Calculated properties

| Formula | Symmetry | Case | Method | Theoretical band gap [eV] |
|---|---|---|---|---|
| tetragonal ZnTiGa₂ | P4/mmm | constrained to the MgTiGa₂ lattice | HSE03 | 0.00 |